Relaxed structures from a DFT study of CHCHCHCHCCHCH adsorbed on Al/Cu-terminated η2-CuAl(001) (axes b < c < a)

They can include metastable forms and reference structures, such as a clean host or a free molecule. Learned potentials proposed many of the starting structures, and made any amorphous part.

A slab (Al60C7Cu55H6), relaxed in rev-vdW-DF2 with the first 80 atoms held:
128
Lattice="11.861 0 0 -5.7262 10.3872 0 0 0 27.5" pbc="T T F"
Al 3.222 1.439 6
Cu 5.719 1.651 6.026
Al -0.295 3.516 6
Cu 2.202 3.728 6.026
Al 8.048 5.594 6
Cu -1.315 5.806 6.026
Al 4.531 7.671 6
Cu 7.028 7.883 6.026
Al 1.013 9.749 6
Cu 3.511 9.961 6.026
Al 8.217 1.863 6.053
Al 4.699 3.94 6.053
Al 1.182 6.018 6.053
Al -2.335 8.095 6.053
Al 6.008 10.173 6.053
Cu 1.074 1.818 7.314
Cu 9.417 3.895 7.314
Cu 5.9 5.973 7.314
Cu 2.382 8.05 7.314
Cu -1.135 10.128 7.314
Cu 10.333 1.429 7.399
Cu 6.815 3.507 7.399
Cu 3.298 5.584 7.399
Cu -0.219 7.662 7.399
Cu -3.737 9.739 7.399
Al 5.745 1.694 8.638
Al 2.228 3.772 8.638
Al -1.29 5.849 8.638
Al 7.054 7.926 8.638
Al 3.536 10.004 8.638
Al 2.954 0.985 8.86
Al -0.563 3.063 8.86
Al 7.78 5.14 8.86
Al 4.263 7.217 8.86
Al 0.745 9.295 8.86
Al 0.163 0.276 9.083
Al 8.507 2.353 9.083
Al 4.989 4.431 9.083
Al 1.472 6.508 9.083
Al -2.046 8.586 9.083
Cu 7.436 0.541 10.321
Cu 3.919 2.618 10.321
Cu 0.401 4.696 10.321
Cu -3.116 6.773 10.321
Cu 5.227 8.851 10.321
Cu 4.834 0.152 10.406
Cu 1.317 2.229 10.406
Cu -2.201 4.307 10.406
Cu 6.143 6.384 10.406
Cu 2.625 8.462 10.406
Al 9.552 0.107 11.668
Cu 0.189 0.319 11.694
Al 2.686 0.531 11.72
Al 6.035 2.185 11.668
Cu 8.532 2.397 11.694
Al -0.832 2.608 11.72
Al 2.517 4.262 11.668
Cu 5.015 4.474 11.694
Al 7.512 4.686 11.72
Al -1 6.34 11.668
Cu 1.497 6.551 11.694
Al 3.995 6.763 11.72
Al -4.518 8.417 11.668
Cu -2.02 8.629 11.694
Al 0.477 8.841 11.72
Cu 7.404 0.486 12.982
Cu 3.886 2.564 12.982
Cu 0.369 4.641 12.982
Cu -3.148 6.718 12.982
Cu 5.195 8.796 12.982
Cu 4.802 0.097 13.067
Cu 1.284 2.175 13.067
Cu -2.233 4.252 13.067
Cu 6.111 6.33 13.067
Cu 2.593 8.407 13.067
Al 0.214 0.362 14.305
Al 8.557 2.44 14.305
Al 5.04 4.517 14.305
Al 1.523 6.595 14.305
Al -1.995 8.672 14.305
Al 5.81 1.787 14.5
Al 2.272 3.834 14.538
Al -1.264 5.914 14.503
Al 7.133 7.961 14.526
Al 2.994 1.031 14.741
Al -0.522 3.123 14.715
Al 4.271 7.241 14.722
Al 3.492 10.002 14.66
Al 7.83 5.167 14.751
Al 0.77 9.414 14.879
Cu 10.286 1.322 15.964
Cu -0.326 7.524 15.979
Cu 5.488 9.234 15.968
Cu 6.751 3.348 16.073
Cu 0.647 5.128 16.147
Cu 3.201 5.45 16.083
Cu -3.842 9.619 16.05
Cu 4.189 3.052 16.189
Cu -2.877 7.234 16.217
Cu 7.843 0.913 16.424
Al 8.938 3.076 17.142
Al 5.434 5.211 17.074
Al -1.628 9.297 17.089
Cu 3.035 1.123 17.241
Cu -0.472 3.22 17.194
Al 1.801 7.13 17.202
Cu 4.307 7.428 17.173
Al 0.491 0.855 17.332
Al 5.552 1.278 17.273
Al 1.971 3.33 17.281
Cu 7.851 5.335 17.251
Al -1.519 5.48 17.291
Al 6.843 7.697 17.476
Cu 0.868 9.417 17.452
Al 3.932 10.082 17.936
C 1.267 8.138 18.946
C 3.758 8.346 18.993
C 11.208 0.348 19.082
H -0.566 1.368 19.492
H 0.388 7.756 19.48
C 4.952 7.77 19.467
C 2.497 7.858 19.511
C 6.283 8.384 19.493
C 6.387 9.814 19.614
H 4.883 6.818 20.017
H 7.009 7.826 20.095
H -4.603 10.173 20.183
H 2.542 7.256 20.435

A slab (Al60C7Cu55H6), relaxed in rev-vdW-DF2 with the first 80 atoms held:
128
Lattice="11.861 0 0 -5.7262 10.3872 0 0 0 27.5" pbc="T T F"
Al 3.222 1.439 6
Cu 5.719 1.651 6.026
Al -0.295 3.516 6
Cu 2.202 3.728 6.026
Al 8.048 5.594 6
Cu -1.315 5.806 6.026
Al 4.531 7.671 6
Cu 7.028 7.883 6.026
Al 1.013 9.749 6
Cu 3.511 9.961 6.026
Al 8.217 1.863 6.053
Al 4.699 3.94 6.053
Al 1.182 6.018 6.053
Al -2.335 8.095 6.053
Al 6.008 10.173 6.053
Cu 1.074 1.818 7.314
Cu 9.417 3.895 7.314
Cu 5.9 5.973 7.314
Cu 2.382 8.05 7.314
Cu -1.135 10.128 7.314
Cu 10.333 1.429 7.399
Cu 6.815 3.507 7.399
Cu 3.298 5.584 7.399
Cu -0.219 7.662 7.399
Cu -3.737 9.739 7.399
Al 5.745 1.694 8.638
Al 2.228 3.772 8.638
Al -1.29 5.849 8.638
Al 7.054 7.926 8.638
Al 3.536 10.004 8.638
Al 2.954 0.985 8.86
Al -0.563 3.063 8.86
Al 7.78 5.14 8.86
Al 4.263 7.217 8.86
Al 0.745 9.295 8.86
Al 0.163 0.276 9.083
Al 8.507 2.353 9.083
Al 4.989 4.431 9.083
Al 1.472 6.508 9.083
Al -2.046 8.586 9.083
Cu 7.436 0.541 10.321
Cu 3.919 2.618 10.321
Cu 0.401 4.696 10.321
Cu -3.116 6.773 10.321
Cu 5.227 8.851 10.321
Cu 4.834 0.152 10.406
Cu 1.317 2.229 10.406
Cu -2.201 4.307 10.406
Cu 6.143 6.384 10.406
Cu 2.625 8.462 10.406
Al 9.552 0.107 11.668
Cu 0.189 0.319 11.694
Al 2.686 0.531 11.72
Al 6.035 2.185 11.668
Cu 8.532 2.397 11.694
Al -0.832 2.608 11.72
Al 2.517 4.262 11.668
Cu 5.015 4.474 11.694
Al 7.512 4.686 11.72
Al -1 6.34 11.668
Cu 1.497 6.551 11.694
Al 3.995 6.763 11.72
Al -4.518 8.417 11.668
Cu -2.02 8.629 11.694
Al 0.477 8.841 11.72
Cu 7.404 0.486 12.982
Cu 3.886 2.564 12.982
Cu 0.369 4.641 12.982
Cu -3.148 6.718 12.982
Cu 5.195 8.796 12.982
Cu 4.802 0.097 13.067
Cu 1.284 2.175 13.067
Cu -2.233 4.252 13.067
Cu 6.111 6.33 13.067
Cu 2.593 8.407 13.067
Al 0.214 0.362 14.305
Al 8.557 2.44 14.305
Al 5.04 4.517 14.305
Al 1.523 6.595 14.305
Al -1.995 8.672 14.305
Al 5.821 1.728 14.54
Al -1.252 5.917 14.529
Al 3.559 10.106 14.517
Al 2.189 3.802 14.581
Al 7.093 7.946 14.554
Al 2.994 1.009 14.728
Al 4.264 7.272 14.692
Al 0.786 9.289 14.712
Al -0.59 3.101 14.767
Al 7.812 5.164 14.777
Cu 4.134 2.975 15.918
Cu 3.233 5.465 15.94
Cu -3.803 9.627 15.933
Cu 5.446 9.204 15.998
Cu 6.687 3.358 16.139
Cu -0.349 7.511 16.091
Cu 7.703 0.986 16.214
Cu 10.325 1.21 16.168
Cu 0.656 5.112 16.205
Cu -2.904 7.197 16.188
Al 8.978 3.067 17.083
Al 1.899 7.206 17.071
Cu 2.892 1.247 17.203
Cu 4.411 7.295 17.196
Cu 0.777 9.434 17.181
Cu -0.273 3.05 17.265
Cu 7.752 5.335 17.297
Al -1.535 5.404 17.282
Al -1.76 9.204 17.349
Al 3.309 9.561 17.255
Al 5.505 1.284 17.378
Al 5.2 4.929 17.395
Al 2.173 3.643 17.525
Al 6.883 7.782 17.493
Al 0.522 0.538 17.641
C 4.257 1.663 18.914
C 3.449 4.05 19.021
C -4.947 9.46 19.05
C -2.429 9.655 19.341
C 3.282 0.768 19.36
C 4.234 3.022 19.471
H 6.045 8.984 19.534
H 3.467 4.982 19.607
C -3.71 9.024 19.554
H 2.491 1.189 20.006
H -1.628 9.23 19.967
H -3.686 8.097 20.147
H 4.92 3.168 20.322

A slab (Al60C7Cu55H6), relaxed in rev-vdW-DF2 with the first 80 atoms held:
128
Lattice="11.861 0 0 -5.7262 10.3872 0 0 0 27.5" pbc="T T F"
Al 3.222 1.439 6
Cu 5.719 1.651 6.026
Al -0.295 3.516 6
Cu 2.202 3.728 6.026
Al 8.048 5.594 6
Cu -1.315 5.806 6.026
Al 4.531 7.671 6
Cu 7.028 7.883 6.026
Al 1.013 9.749 6
Cu 3.511 9.961 6.026
Al 8.217 1.863 6.053
Al 4.699 3.94 6.053
Al 1.182 6.018 6.053
Al -2.335 8.095 6.053
Al 6.008 10.173 6.053
Cu 1.074 1.818 7.314
Cu 9.417 3.895 7.314
Cu 5.9 5.973 7.314
Cu 2.382 8.05 7.314
Cu -1.135 10.128 7.314
Cu 10.333 1.429 7.399
Cu 6.815 3.507 7.399
Cu 3.298 5.584 7.399
Cu -0.219 7.662 7.399
Cu -3.737 9.739 7.399
Al 5.745 1.694 8.638
Al 2.228 3.772 8.638
Al -1.29 5.849 8.638
Al 7.054 7.926 8.638
Al 3.536 10.004 8.638
Al 2.954 0.985 8.86
Al -0.563 3.063 8.86
Al 7.78 5.14 8.86
Al 4.263 7.217 8.86
Al 0.745 9.295 8.86
Al 0.163 0.276 9.083
Al 8.507 2.353 9.083
Al 4.989 4.431 9.083
Al 1.472 6.508 9.083
Al -2.046 8.586 9.083
Cu 7.436 0.541 10.321
Cu 3.919 2.618 10.321
Cu 0.401 4.696 10.321
Cu -3.116 6.773 10.321
Cu 5.227 8.851 10.321
Cu 4.834 0.152 10.406
Cu 1.317 2.229 10.406
Cu -2.201 4.307 10.406
Cu 6.143 6.384 10.406
Cu 2.625 8.462 10.406
Al 9.552 0.107 11.668
Cu 0.189 0.319 11.694
Al 2.686 0.531 11.72
Al 6.035 2.185 11.668
Cu 8.532 2.397 11.694
Al -0.832 2.608 11.72
Al 2.517 4.262 11.668
Cu 5.015 4.474 11.694
Al 7.512 4.686 11.72
Al -1 6.34 11.668
Cu 1.497 6.551 11.694
Al 3.995 6.763 11.72
Al -4.518 8.417 11.668
Cu -2.02 8.629 11.694
Al 0.477 8.841 11.72
Cu 7.404 0.486 12.982
Cu 3.886 2.564 12.982
Cu 0.369 4.641 12.982
Cu -3.148 6.718 12.982
Cu 5.195 8.796 12.982
Cu 4.802 0.097 13.067
Cu 1.284 2.175 13.067
Cu -2.233 4.252 13.067
Cu 6.111 6.33 13.067
Cu 2.593 8.407 13.067
Al 0.214 0.362 14.305
Al 8.557 2.44 14.305
Al 5.04 4.517 14.305
Al 1.523 6.595 14.305
Al -1.995 8.672 14.305
Al 5.803 1.779 14.543
Al 2.273 3.776 14.549
Al -1.312 5.933 14.518
Al 7.111 8.008 14.491
Al 3.574 10.072 14.519
Al -0.585 3.078 14.734
Al 7.762 5.19 14.726
Al 3.02 1.018 14.767
Al 4.327 7.294 14.806
Al 0.785 9.344 14.766
Cu 0.577 5.038 15.903
Cu 3.243 5.458 15.892
Cu 10.231 1.287 16.022
Cu -0.298 7.499 16.048
Cu -3.819 9.602 16.042
Cu 6.746 3.354 16.145
Cu 7.707 0.969 16.235
Cu 4.14 3.077 16.195
Cu -2.852 7.224 16.175
Cu 5.459 9.248 16.197
Al 0.589 0.954 17.091
Al -1.65 9.307 17.121
Cu -0.37 3.151 17.213
Cu 7.909 5.269 17.196
Al 6.773 7.415 17.18
Cu 2.993 1.225 17.285
Al 5.495 1.297 17.296
Al 1.771 6.937 17.301
Cu 0.813 9.373 17.273
Al 3.252 9.505 17.265
Al 8.916 3.038 17.435
Al -1.44 5.556 17.399
Cu 4.28 7.274 17.379
Al 5.314 4.947 17.456
Al 2.065 3.745 17.573
C 10.215 2.802 18.944
C 1.964 5.293 18.936
C 4.498 5.76 19.077
H 10.348 1.767 19.299
C -0.584 5.159 19.314
C -0.618 3.655 19.35
C 0.726 5.771 19.427
C 3.17 5.955 19.451
H 5.211 6.237 19.766
H 0.196 3.217 19.951
H -1.309 5.614 20.008
H 0.751 6.715 19.998
H 2.987 6.634 20.303

A slab (Al60C7Cu55H6), relaxed in rev-vdW-DF2 with the first 80 atoms held:
128
Lattice="11.861 0 0 -5.7262 10.3872 0 0 0 27.5" pbc="T T F"
Al 3.222 1.439 6
Cu 5.719 1.651 6.026
Al -0.295 3.516 6
Cu 2.202 3.728 6.026
Al 8.048 5.594 6
Cu -1.315 5.806 6.026
Al 4.531 7.671 6
Cu 7.028 7.883 6.026
Al 1.013 9.749 6
Cu 3.511 9.961 6.026
Al 8.217 1.863 6.053
Al 4.699 3.94 6.053
Al 1.182 6.018 6.053
Al -2.335 8.095 6.053
Al 6.008 10.173 6.053
Cu 1.074 1.818 7.314
Cu 9.417 3.895 7.314
Cu 5.9 5.973 7.314
Cu 2.382 8.05 7.314
Cu -1.135 10.128 7.314
Cu 10.333 1.429 7.399
Cu 6.815 3.507 7.399
Cu 3.298 5.584 7.399
Cu -0.219 7.662 7.399
Cu -3.737 9.739 7.399
Al 5.745 1.694 8.638
Al 2.228 3.772 8.638
Al -1.29 5.849 8.638
Al 7.054 7.926 8.638
Al 3.536 10.004 8.638
Al 2.954 0.985 8.86
Al -0.563 3.063 8.86
Al 7.78 5.14 8.86
Al 4.263 7.217 8.86
Al 0.745 9.295 8.86
Al 0.163 0.276 9.083
Al 8.507 2.353 9.083
Al 4.989 4.431 9.083
Al 1.472 6.508 9.083
Al -2.046 8.586 9.083
Cu 7.436 0.541 10.321
Cu 3.919 2.618 10.321
Cu 0.401 4.696 10.321
Cu -3.116 6.773 10.321
Cu 5.227 8.851 10.321
Cu 4.834 0.152 10.406
Cu 1.317 2.229 10.406
Cu -2.201 4.307 10.406
Cu 6.143 6.384 10.406
Cu 2.625 8.462 10.406
Al 9.552 0.107 11.668
Cu 0.189 0.319 11.694
Al 2.686 0.531 11.72
Al 6.035 2.185 11.668
Cu 8.532 2.397 11.694
Al -0.832 2.608 11.72
Al 2.517 4.262 11.668
Cu 5.015 4.474 11.694
Al 7.512 4.686 11.72
Al -1 6.34 11.668
Cu 1.497 6.551 11.694
Al 3.995 6.763 11.72
Al -4.518 8.417 11.668
Cu -2.02 8.629 11.694
Al 0.477 8.841 11.72
Cu 7.404 0.486 12.982
Cu 3.886 2.564 12.982
Cu 0.369 4.641 12.982
Cu -3.148 6.718 12.982
Cu 5.195 8.796 12.982
Cu 4.802 0.097 13.067
Cu 1.284 2.175 13.067
Cu -2.233 4.252 13.067
Cu 6.111 6.33 13.067
Cu 2.593 8.407 13.067
Al 0.214 0.362 14.305
Al 8.557 2.44 14.305
Al 5.04 4.517 14.305
Al 1.523 6.595 14.305
Al -1.995 8.672 14.305
Al 5.774 1.77 14.524
Al 2.261 3.849 14.547
Al 7.067 7.973 14.535
Al -1.244 5.823 14.59
Al 3.557 10.061 14.575
Al 2.974 1.029 14.729
Al 7.777 5.131 14.663
Al 0.734 9.36 14.689
Al -0.5 3.072 14.766
Al 4.273 7.276 14.812
Cu -2.907 7.13 15.915
Cu -0.293 7.534 15.934
Cu 5.503 9.237 16.038
Cu -3.802 9.585 16.004
Cu 10.277 1.282 16.104
Cu 6.705 3.369 16.052
Cu 3.236 5.435 16.105
Cu 7.668 0.994 16.158
Cu 4.146 3.033 16.196
Cu 0.638 5.154 16.262
Al 1.941 7.284 17.02
Al 8.909 3.082 17.131
Al 5.463 5.221 17.132
Cu 7.886 5.281 17.126
Cu 2.992 1.042 17.222
Al 5.435 1.19 17.248
Cu 0.818 9.422 17.155
Al 1.889 3.228 17.256
Cu -0.545 3.268 17.283
Cu 4.473 7.447 17.372
Al -1.707 9.018 17.37
Al 0.424 0.68 17.537
Al 3.304 9.788 17.453
Al -1.548 5.758 17.574
Al 7.1 7.636 17.595
C -1.465 7.235 18.955
C -3.747 8.476 19.148
C 3.986 8.985 19.112
H -0.47 7.32 19.425
C 6.276 10.122 19.445
C -2.361 8.168 19.48
H 3.307 8.3 19.642
C 5.24 9.075 19.659
C -4.233 9.65 19.689
H -0.128 0.641 20.02
H -1.954 8.824 20.272
H -3.549 10.307 20.252
H 5.519 8.353 20.444

A slab (Al60C7Cu55H6), relaxed in rev-vdW-DF2 with the first 80 atoms held:
128
Lattice="11.861 0 0 -5.7262 10.3872 0 0 0 27.5" pbc="T T F"
Al 3.222 1.439 6
Cu 5.719 1.651 6.026
Al -0.295 3.516 6
Cu 2.202 3.728 6.026
Al 8.048 5.594 6
Cu -1.315 5.806 6.026
Al 4.531 7.671 6
Cu 7.028 7.883 6.026
Al 1.013 9.749 6
Cu 3.511 9.961 6.026
Al 8.217 1.863 6.053
Al 4.699 3.94 6.053
Al 1.182 6.018 6.053
Al -2.335 8.095 6.053
Al 6.008 10.173 6.053
Cu 1.074 1.818 7.314
Cu 9.417 3.895 7.314
Cu 5.9 5.973 7.314
Cu 2.382 8.05 7.314
Cu -1.135 10.128 7.314
Cu 10.333 1.429 7.399
Cu 6.815 3.507 7.399
Cu 3.298 5.584 7.399
Cu -0.219 7.662 7.399
Cu -3.737 9.739 7.399
Al 5.745 1.694 8.638
Al 2.228 3.772 8.638
Al -1.29 5.849 8.638
Al 7.054 7.926 8.638
Al 3.536 10.004 8.638
Al 2.954 0.985 8.86
Al -0.563 3.063 8.86
Al 7.78 5.14 8.86
Al 4.263 7.217 8.86
Al 0.745 9.295 8.86
Al 0.163 0.276 9.083
Al 8.507 2.353 9.083
Al 4.989 4.431 9.083
Al 1.472 6.508 9.083
Al -2.046 8.586 9.083
Cu 7.436 0.541 10.321
Cu 3.919 2.618 10.321
Cu 0.401 4.696 10.321
Cu -3.116 6.773 10.321
Cu 5.227 8.851 10.321
Cu 4.834 0.152 10.406
Cu 1.317 2.229 10.406
Cu -2.201 4.307 10.406
Cu 6.143 6.384 10.406
Cu 2.625 8.462 10.406
Al 9.552 0.107 11.668
Cu 0.189 0.319 11.694
Al 2.686 0.531 11.72
Al 6.035 2.185 11.668
Cu 8.532 2.397 11.694
Al -0.832 2.608 11.72
Al 2.517 4.262 11.668
Cu 5.015 4.474 11.694
Al 7.512 4.686 11.72
Al -1 6.34 11.668
Cu 1.497 6.551 11.694
Al 3.995 6.763 11.72
Al -4.518 8.417 11.668
Cu -2.02 8.629 11.694
Al 0.477 8.841 11.72
Cu 7.404 0.486 12.982
Cu 3.886 2.564 12.982
Cu 0.369 4.641 12.982
Cu -3.148 6.718 12.982
Cu 5.195 8.796 12.982
Cu 4.802 0.097 13.067
Cu 1.284 2.175 13.067
Cu -2.233 4.252 13.067
Cu 6.111 6.33 13.067
Cu 2.593 8.407 13.067
Al 0.214 0.362 14.305
Al 8.557 2.44 14.305
Al 5.04 4.517 14.305
Al 1.523 6.595 14.305
Al -1.995 8.672 14.305
Al 5.78 1.775 14.521
Al -1.27 5.905 14.528
Al 3.578 10.07 14.536
Al 2.273 3.793 14.563
Al 7.058 7.967 14.589
Al 7.779 5.155 14.688
Al 4.245 7.27 14.744
Al 0.771 9.35 14.715
Al 3.012 1.012 14.756
Al -0.522 3.096 14.81
Cu 0.605 5.085 15.982
Cu -0.318 7.557 15.97
Cu 10.253 1.287 16.083
Cu 6.721 3.357 16.064
Cu 3.188 5.433 16.093
Cu -2.875 7.178 16.05
Cu -3.758 9.57 16.061
Cu 7.684 0.98 16.173
Cu 4.161 3.07 16.243
Cu 5.507 9.26 16.184
Al 0.595 0.944 17.104
Al 8.949 3.107 17.117
Al 5.453 5.209 17.097
Cu 7.884 5.297 17.145
Al 1.828 7.178 17.133
Al 5.424 1.177 17.229
Cu 4.357 7.373 17.236
Cu 0.822 9.413 17.196
Cu 3 1.133 17.262
Al 3.305 9.601 17.294
Cu -0.473 3.203 17.392
Al 1.966 3.461 17.448
Al -1.496 5.59 17.423
Al 6.976 7.681 17.581
Al -1.729 9.014 17.571
C 0.628 3.832 19.042
C -0.588 6.056 19.128
C 7.518 7.791 19.472
C -1.78 8.303 19.508
C 0.287 5.036 19.649
H 1.076 3.108 19.746
C -0.773 7.238 19.806
C -3.149 7.943 20.076
H -1.469 9.202 20.08
H 6.695 7.559 20.168
H 0.653 5.198 20.679
H -0.119 7.43 20.676
H -3.112 7.822 21.172
